DFT results

HSE06 on r²SCAN geometries run on low-density amorphous InGaZnO4 (5.24 g/cm³), O atom (neighbours Ga at 1.87 Å (which has 4 O), Zn at 1.88 Å (4 O), In at 2.07 Å (3 O); 3.45 Å from the defect) at an O vacancy holding one H (charge 0; as H on metal; the missing O was bonded to 2 Ga and 2 Zn; nearest metals Ga at 1.7 Å, Zn at 2.5 Å, Ga at 2.9 Å, In at 3.3 Å and Zn at 3.5 Å) (remark: not checked against measurements; a learned potential made the glass; this form is never the stable one in HSE06) finished: ¹⁷O isotropic hfcc = -50.2 MHz, oxygen-17 principal hyperfine parameter A of smallest magnitude = -40.2 MHz, ¹⁷O hyperfine tensor eigenvalue of second-largest magnitude = -40.6 MHz, largest-magnitude principal component of the oxygen-17 hyperfine interaction = -69.8 MHz
DD-r²SCAN run on wurtzite AlN [P63mc], N on Al's site, net spin 0 μB at charge 0 and 1 μB at charge -1, in a metastable form at charge -1 (remark: a lower electronic state was found; such values missed their lab check) finished: structural relaxation energy of the q = 0 state from the atomic positions of the q = -1 state = 1.35 eV, Huang–Rhys factor in charge state 0, starting from the geometry of charge state -1 = 20, accepting-mode phonon energy ħΩ for charge state 0, along the 0/-1 configuration coordinate = 65 meV, structural relaxation energy of the q = -1 state from the atomic positions of the q = 0 state = 2.69 eV, Huang–Rhys factor in charge state -1, starting from the geometry of charge state 0 = 61, accepting-mode phonon energy ħΩ for charge state -1, along the 0/-1 configuration coordinate = 42 meV
LAK on r²SCAN geometries run on non-crystalline In–Ga–Zn oxide with [In]:[Ga]:[Zn] = 4:1:1, O atom (bonded to 3 In at 2.04 to 2.15 Å), non-defective cell, melt-quench realization 1 (remark: such values missed their lab check; a learned potential made the glass) finished: C_Q(¹⁷O) = 4.99 MHz
HSE06 run on c-Si, Fe(i), M_tot = 3 μ_B at q = +1, M_tot = 2 μ_B at q = 0 (remark: this level is far from its measurements; such values missed their lab check) finished: structural relaxation energy of the q = +1 state from the atomic positions of the q = 0 state = 0.10 eV, Huang–Rhys factor in charge state +1, starting from the geometry of charge state 0 = 3.9, accepting-mode phonon energy ħΩ for charge state +1, along the +1/0 configuration coordinate = 26 meV, structural relaxation energy of the q = 0 state from the atomic positions of the q = +1 state = 0.10 eV, Huang–Rhys factor in charge state 0, starting from the geometry of charge state +1 = 3.7, accepting-mode phonon energy ħΩ for charge state 0, along the +1/0 configuration coordinate = 27 meV